{"compound": "ordered W0.25Mo0.75Se2", "space_group": "P-6m2, hexagonal", "method": "r²SCAN+SOC", "remark": "The undoped crystal's own electrons and holes change the coefficient by 10 μV/K or more up to 10¹⁸ per cm³ at 900 K, and the second set's often at heavier doping and lower temperature too. Those values hang on the gap, and on giving electrons and holes the same relaxation time. r2SCAN usually makes a gap too narrow", "S (undoped, 600 K) [uV/K]": -146, "S (undoped, 900 K) [uV/K]": -67}
{"compound": "AgHfF5", "space_group": "Immm", "system": "holes", "method": "HSE06+SOC", "900 K Seebeck coefficient when doped to 1e+18 carriers per cubic centimeter [uV/K]": 824, "900 K Seebeck coefficient when doped to 1e+19 carriers per cubic centimeter [uV/K]": 626, "900 K Seebeck coefficient when doped to 1e+20 carriers per cubic centimeter [uV/K]": 427, "900 K Seebeck coefficient when doped to 1e+21 carriers per cubic centimeter [uV/K]": 226}
{"compound": "Y4Ti2Nb2O15 (yttrium titanium niobium oxide)", "space_group": "Imm2, orthorhombic", "method": "r2SCAN", "remark": "has imaginary modes; without LO-TO splitting", "maximum zone-center phonon frequency (no LO-TO splitting) [1/cm]": 755}
{"compound": "BaAgF4 (barium silver fluoride)", "space_group": "I4/mcm, tetragonal", "method": "r2SCAN", "Ag–F nearest-neighbor distance [Å]": 2.09, "Ba–F nearest-neighbor distance [Å]": 2.66}